Computed values

1. ZnIn2SiO6 in #146: DFT-r2SCAN static k value 15
2. strontium oxide (SrO3) in #41, [100], [010] shear strain component = +1.5%: r²SCAN+D4 static k value 9
3. Ac2SeSCl2 in #115: DFT-r2SCAN static k value 12
4. LuZrSbO6 in #149: DFT-r2SCAN static k value 17
5. BaTl2S2Se2 in #66: DFT-PBEsol (remark: doubtful) static k value 14
6. Cd3STe2 in #44: DFT-r2SCAN (remark: doubtful) static k value 11
7. B4 MgSe, (11-20)-plane biaxial strain: -0.75%: DFT-r2SCAN static k value 7
8. KRb3Br3ClF4 in Amm2: DFT-r2SCAN static k value 8
9. Ba3GeO5 in #215: DFT-r2SCAN static k value 16
10. CsZnCdBO3Cl2 in #146: r²SCAN+D3(BJ) static k value 5
11. SrZnO2 in R-3m, -1% biaxial strain in the (10-10) plane: DFT-PBEsol static k value 7
12. potassium nitride (KN3) in #166: DFT-r2SCAN static k value 4 [experiment: KN3 (I4/mcm): static permittivity = 6.9]
13. RbLiHgSe2 in I-4m2: DFT-PBEsol (remark: doubtful) static k value 15
14. perovskite KTaO3: DFT-PBEsol (remark: doubtful: two programs disagree under PBEsol) static k value 223 [experiment: static permittivity = 243 (perovskite, 295 K)]
15. zinc titanium fluoride (ZnTiF6) in #225, +3% (001) biaxial strain, out-of-plane dimension fixed: DFT-PBEsol static k value 13
16. potassium mercury tin selenide (K2HgSnSe4) in #121, pressure: 2 GPa: DFT-PBEsol static k value 12